At the r2SCAN meta-GGA level, beta-SrCN₂(011̄2) surface (space group R3̄m, no. 166) shows a surface energy of 0.42 J/m^2.

At the r2SCAN+D4 level, GeSi₄H₂(0001) surface (space group P3m1, no. 156) shows a surface energy of 0.07 J/m^2.

According to r2SCAN meta-GGA, the (100) surface of WPt3 (space group Cm) has a surface energy of 2.49 J/m^2.

At the r2SCAN meta-GGA level, GaTe(0001) surface (space group P3̄m1, no. 164) shows a surface energy of 0.03 J/m^2.

At the r2SCAN meta-GGA level, CuSiAsS(0001) surface (space group R3m, no. 160) (remark: may be polar) shows a surface energy of 0.45 J/m^2.

At the r2SCAN meta-GGA level, Mg₂PtGa(210) surface (space group F4̄3m, no. 216) shows a surface energy of 0.80 J/m^2.

At the r2SCAN meta-GGA level, NaCoGa₆(102) surface (space group P4/mmm, no. 123) (non-spin-polarized) (remark: perhaps lowered by a distortion) shows a surface energy of 0.83 J/m^2.

At the r2SCAN meta-GGA level, GaRe₂O₆(101̄3) surface (space group P3̄1m, no. 162) shows a surface energy of 1.11 J/m^2.